Simulation summary

| Compound | Symmetry | System | Functional | Energy relative to the unstrained structure [meV atom⁻¹] | Average in-plane stress (σ_xx + σ_yy)/2 (tensile > 0) [GPa] |
|---|---|---|---|---|---|
| Cs₃FrBr₄ | Cmmm, #65 | -2.25% equibiaxial strain in (010) | PBEsol | 5.436 | -0.880 |